Computed values

[Mn(NH<sub>3</sub>)<sub>5</sub>(H<sub>2</sub>O)]²⁺ complex in water, octahedral, sextet | B3LYP-D4/C-PCM with 12 explicit outer waters | d<sub>av</sub>(Mn–N<sub>ammine</sub>) 2.286 Å | ⟨r(Mn–OH2)⟩ 2.330 Å | hydrogen-bond number N<sub>HB</sub> (donor: solute, acceptor: outer waters) 6 | number of H-bonds accepted by the solute from the outer waters 1